Calculations on Zn substituting for Cu in CaY2Cu (P4/mmm) (1 in 8) with r2SCAN yield a density of states within about 0.4 eV of the Fermi level of 1.034 states/eV per atom.
Calculations on Pt3Al (I4/mcm) with LDA yield a density of states within about 0.4 eV of the Fermi level of 0.505 states/eV per atom.
Calculations on copper incorporated on the ruthenium sublattice (Cu_Ru) (next to 6 Co and 6 Ru) in Ru₂Co₃Ni₂ (R3m) (dopant: Cu, 25%) with r2SCAN yield a density of states within about 0.4 eV of the Fermi level of 1.099 states/eV per atom, a spin polarisation near the Fermi level of -40.00 %, a net spin moment of the cell of 15.22 μB and a largest spin moment on one atom of 2.050 μB.
Calculations on calcium incorporated on the barium sublattice (Ca_Ba) in trigonal barium disilicide (dopant: Ca, 5.56%) with HSE06 yield a density of states within about 0.4 eV of the Fermi level of 0.207 states/eV per atom.
With WC, we obtain for platinum incorporated on the palladium sublattice (Pt_Pd) (site 4 of 4) in Sc₂Pd₉Te (P4/mmm) (dopant: Pt, 11.1%) a density of states within about 0.4 eV of the Fermi level of 0.646 states/eV per atom.
Calculations on neutral antisite silicon on the ruthenium sublattice (Si_Ru) in SrRuSi₃ (I4mm) (25-atom supercell) with r2SCAN+SOC yield a density of states within about 0.4 eV of the Fermi level of 0.375 states/eV per atom.
With r2SCAN, we obtain for silver incorporated on the copper sublattice (Ag_Cu) in Hf₃Cu₂Al₇ (C2/m) (sublattice concentration 1/6) a density of states within about 0.4 eV of the Fermi level of 0.334 states/eV per atom.
Calculations on a neutral rhodium-site vacancy (V_Rh) in Mg₄RhGa (I4/mcm) (24-atom supercell) with r2SCAN+rVV10 yield a density of states within about 0.4 eV of the Fermi level of 0.366 states/eV per atom.
With PBEsol, we obtain for neutral antisite selenium on the silver sublattice (Se_Ag) in a sheet of AgSeO₃ (20-atom supercell) a density of states within about 0.4 eV of the Fermi level of 0.213 states/eV per atom.
Calculations on tin incorporated on the aluminum sublattice (Sn_Al) in SrGa₂Al (Pnma) (sublattice concentration 1/8) with SOGGA yield a density of states within about 0.4 eV of the Fermi level of 0.314 states/eV per atom.
Calculations on Ti₄TaRu (C2/m) with HSE06 yield a density of states within about 0.4 eV of the Fermi level of 0.690 states/eV per atom.
Calculations on a neutral boron interstitial (Bᵢ) in Sr₃Mg₂In₉ (C2/m) (28-atom supercell) with HSE06 yield a density of states within about 0.4 eV of the Fermi level of 0.300 states/eV per atom.
Calculations on antimony incorporated on the germanium sublattice (Sb_Ge) in Sc₄Ge₂O (I4/mmm) (sublattice concentration 1/10) with MS-B86bl yield a density of states within about 0.4 eV of the Fermi level of 0.737 states/eV per atom.
With r2SCAN, we obtain for VAs4 (C2/c) a density of states within about 0.4 eV of the Fermi level of 0.474 states/eV per atom.
With PBEsol, we obtain for cubic BaMoO₃ a density of states within about 0.4 eV of the Fermi level of 0.388 states/eV per atom.
Calculations on copper incorporated on the silver sublattice (Cu_Ag) (10-fold site) in Ba₅Ag₃ (Fmmm) (sublattice concentration 1/12) with HSE12s yield a density of states within about 0.4 eV of the Fermi level of 0.862 states/eV per atom.
Calculations on a free-standing 2D crystal of Ta₂CS₂ (tantalum carbosulfide) with LDA yield a density of states within about 0.4 eV of the Fermi level of 0.276 states/eV per atom.
With rev-vdW-DF2, we obtain for MoRh4 (C2/m) a density of states within about 0.4 eV of the Fermi level of 1.130 states/eV per atom.
With PBEsol, we obtain for a neutral ruthenium-site vacancy (V_Ru) in TbRuGa₃ (Pm3̄m) (30-atom supercell) a density of states within about 0.4 eV of the Fermi level of 1.347 states/eV per atom, a spin polarisation near the Fermi level of -68.11 %, a net spin moment of the cell of 35.5 μB and a largest spin moment on one atom of 5.905 μB.
Calculations on a neutral Sc-on-Zr antisite in ScZrS (P4/nmm) (24-atom cell) with TM yield a density of states within about 0.4 eV of the Fermi level of 0.760 states/eV per atom.
With HSE06, we obtain for Hf₂Mo₃Ge₄ (P2₁/c) a density of states within about 0.4 eV of the Fermi level of 0.486 states/eV per atom.
Calculations on As substituting for Ge (site 2 of 4) in Sn3Ge4 (R-3m) (1 in 24) with PBEsol (remark: doubtful: it relaxed to a cell whose proportions differ from the given one's by over 8%) yield a density of states within about 0.4 eV of the Fermi level of 0.149 states/eV per atom.
With PBEsol, we obtain for bismuth incorporated on the hafnium sublattice (Bi_Hf) (4-fold site) in Hf₃Ge₂ (P4/mbm) (sublattice concentration 1/18) a density of states within about 0.4 eV of the Fermi level of 0.576 states/eV per atom.
Calculations on gallium incorporated on the aluminum sublattice (Ga_Al) (site 1 of 2) in Al₂B₄N₅As (Cm) (sublattice concentration 1/8) with PBEsol (remark: doubtful: the cell isn't fully relaxed) yield a density of states within about 0.4 eV of the Fermi level of 0.048 states/eV per atom.